DFT results

We ran DFT-r2SCAN on a H interstitial defect (Hᵢ) in V₃Ge₄Si₂ (space group C222, orthorhombic) and found that its binding energy of one added H atom is -0.85 eV, its volume that one added H atom takes up is 3.6 Å³ and its change of the cell's net moment with one H atom added is 0.66 μB.

When L10 AgAu is calculated with DFT-r2SCAN, the net magnetic moment is 0.00 μB per atom.

When Li2ZnSnS4 (space group Pc) is calculated with DFT-r2SCAN, the formation energy is -1.05 eV per atom.

We ran DFT-PBEsol on Zr2RuPtAs2 (space group P21/m) and found that its formation energy is -0.99 eV per atom.

We ran r2SCAN+rVV10 on tin monophosphide (space group I4mm, tetragonal) and found that its volume is 22.1 Å³ per atom.

When ThSn (space group Fm3̄m, cubic) is calculated with DFT-PBE, the volume is 33.0 Å³ per atom.

When La₂MgGa₂ (space group P4/mbm, tetragonal) is calculated with DFT-PBEsol, the formation energy is -0.48 eV per atom.

We ran DFT-r2SCAN on Sr₃GeO₅ (space group P6₃mc, hexagonal) and found that its formation energy is -2.78 eV per atom.

We ran VASP (PBEsol, Makov-Payne) on threefold vacancy in polar HfO2 at Δμ(O) = −2 eV and found that its depth of the first electron is 1.85 eV, its relaxation energy of the first electron is 1.01 eV, its optical depth of the first electron is 2.86 eV, its correlation energy U is 0.431 eV and its binding energy is 0.000 eV.

We ran r2SCAN+rVV10 on the (111) surface of YPd2Bi (space group Fm-3m) and found that its surface energy is 1.22 J/m².

We ran VASP (PBE) on Hg in Al30In6N36 and found that its level above the valence edge is 0.6038 eV, its log10 of the hole capture coefficient is -9.70 cm³/s, its DLTS peak temperature is 381 K and its radiative electron capture coefficient is 0.528 10⁻¹³ cm³/s.

We ran ΔSCF r2SCAN with Berry-phase dipoles on NV⁻ in diamond (ε = (−0.5, −0.5, 0)%) and found that its Stark dipole along z is 2.26 D.